Calculated properties

## Sc6TcO12 in R-3
r2SCAN results
nearest neighbours (Tc–O): 1.91 Å
nearest neighbours (Sc–O): 2.03 Å

## CaReO₄Cl in C2/m
r2SCAN results
nearest neighbours (Re–O): 1.72 Å
nearest neighbours (Ca–O): 2.36 Å
nearest neighbours (Ca–Cl): 2.67 Å

## LiBaPrO₃ in P2₁/m
r2SCAN results
nearest neighbours (Li–O): 1.87 Å
nearest neighbours (Pr–O): 2.36 Å
nearest neighbours (Ba–O): 2.69 Å

## La₃Fe₈B₆ in Fmmm
r2SCAN results
nearest neighbours (Fe–B): 2.04 Å
nearest neighbours (La–B): 2.88 Å
nearest neighbours (La–Fe): 2.96 Å

## K₃AgU₃S₈ in R3̄m
r2SCAN+rVV10 results
nearest neighbours (U–S): 2.69 Å
nearest neighbours (Ag–S): 2.84 Å
nearest neighbours (K–S): 3.14 Å

## Co₂ZnC in R3̄m
r2SCAN results
nearest neighbours (Co–C): 1.89 Å
nearest neighbours (Co–Zn): 2.59 Å

## Mg3NiSi3 in C2/m
r2SCAN results
nearest neighbours (Ni–Si): 2.31 Å
nearest neighbours (Si–Si): 2.38 Å
nearest neighbours (Mg–Si): 2.68 Å
nearest neighbours (Mg–Ni): 2.73 Å

## Rb4BaGe3O9 in C2
r2SCAN results
nearest neighbours (Ge–O): 1.72 Å
nearest neighbours (Ba–O): 2.54 Å
nearest neighbours (Rb–O): 2.75 Å

## quadruple perovskite NaMn₇O₁₂ in Im3̄
r2SCAN+U results
nearest neighbours (Mn–O): 1.92 Å
nearest neighbours (Na–O): 2.65 Å

## Cs2HgPuCl6 in Pmmn
r2SCAN+rVV10 results
nearest neighbours (Pu–Cl): 2.59 Å
nearest neighbours (Hg–Cl): 3.28 Å
nearest neighbours (Cs–Cl): 3.51 Å

## Y4Ta2Ga3C3 in C2/c
r2SCAN results
nearest neighbours (Ta–C): 2.13 Å
nearest neighbours (Y–C): 2.50 Å
nearest neighbours (Ga–Ga): 2.57 Å

## C14H12Cl2N2O in P-1
r2SCAN+rVV10 results
nearest neighbours (C–H): 1.08 Å
nearest neighbours (C–O): 1.23 Å
nearest neighbours (C–N): 1.32 Å
nearest neighbours (C–C): 1.37 Å
nearest neighbours (C–Cl): 1.73 Å

## Na₃Mn₂CrTe₆ in C2/m
r2SCAN+rVV10 results
nearest neighbours (Cr–Te): 2.76 Å
nearest neighbours (Mn–Te): 2.82 Å
nearest neighbours (Na–Te): 3.17 Å

## Ca2Au6Ga in P-3m1
r2SCAN results
nearest neighbours (Au–Ga): 2.59 Å
nearest neighbours (Ca–Au): 3.13 Å

## C₁₃H₁₀BrNO in P1̄
r2SCAN+rVV10 results
nearest neighbours (H–N): 1.02 Å
nearest neighbours (C–H): 1.08 Å
nearest neighbours (C–O): 1.23 Å
nearest neighbours (C–C): 1.39 Å
nearest neighbours (C–Br): 1.90 Å

## SrPd₅Si₂ in Immm
r2SCAN results
nearest neighbours (Pd–Si): 2.37 Å
nearest neighbours (Sr–Pd): 3.29 Å

## AlRhIrO₆ in P3̄1c
r2SCAN results
nearest neighbours (Al–O): 1.88 Å
nearest neighbours (Ir–O): 1.95 Å
nearest neighbours (Rh–O): 2.01 Å

## Cs₆BaF₈ in Fm3̄m
r2SCAN results
nearest neighbours (Ba–F): 2.58 Å
nearest neighbours (Cs–F): 3.00 Å

## magnetoplumbite-type PbGa₁₂O₁₉
r2SCAN results
nearest neighbours (Ga–O): 1.84 Å
nearest neighbours (Pb–O): 2.82 Å

## Cs₂Np₂O₇ in Pbam
r2SCAN+U results
nearest neighbours (Np–O): 1.86 Å
nearest neighbours (Cs–O): 3.12 Å

## Mn₂Pt₉In in P4/mmm
r2SCAN results
nearest neighbours (Mn–Pt): 2.75 Å
nearest neighbours (Pt–Pt): 2.75 Å
nearest neighbours (Pt–In): 2.79 Å

## LuB₄ in P4/mbm
r2SCAN results
nearest neighbours (B–B): 1.60 Å
nearest neighbours (Lu–B): 2.70 Å

## MnFeSi₄ in P4/mmm
r2SCAN results
nearest neighbours (Si–Si): 2.35 Å
nearest neighbours (Fe–Si): 2.36 Å
nearest neighbours (Mn–Si): 2.37 Å

## Ag2Mn3O8 in C2/m
r2SCAN+U results
nearest neighbours (Mn–O): 1.85 Å
nearest neighbours (Ag–O): 2.15 Å

## SrLaVO₄ in Cc
r2SCAN+U results
nearest neighbours (V–O): 1.93 Å
nearest neighbours (La–O): 2.37 Å
nearest neighbours (Sr–O): 2.42 Å

## K2F3 in Imma
r2SCAN results
nearest neighbours (F–F): 1.95 Å
nearest neighbours (K–F): 2.59 Å

## CsCaNpBr₆ in P3̄1c
r2SCAN+U results
nearest neighbours (Ca–Br): 2.90 Å
nearest neighbours (Np–Br): 2.92 Å
nearest neighbours (Cs–Br): 3.65 Å

## CoPd6Pt in C2/m
r2SCAN results
nearest neighbours (Pd–Pd): 2.69 Å
nearest neighbours (Co–Pd): 2.71 Å
nearest neighbours (Pd–Pt): 2.76 Å

## LiTl₃Ga₂I₆ in C2/m
r2SCAN+rVV10 results
nearest neighbours (Li–I): 3.03 Å
nearest neighbours (Ga–I): 3.24 Å
nearest neighbours (Tl–I): 3.42 Å

## C₁₈H₁₂FNO₃ in P1̄
r2SCAN+rVV10 results
nearest neighbours (C–H): 1.08 Å
nearest neighbours (C–O): 1.22 Å
nearest neighbours (C–C): 1.36 Å
nearest neighbours (C–F): 1.36 Å
nearest neighbours (C–N): 1.41 Å

## CaSc₄Sb₅ in Immm
r2SCAN+rVV10 results
nearest neighbours (Sc–Sb): 2.89 Å
nearest neighbours (Ca–Sb): 2.98 Å

## PtSnS₃ in Pnma
r2SCAN+rVV10 results
nearest neighbours (Pt–S): 2.38 Å
nearest neighbours (Sn–S): 2.60 Å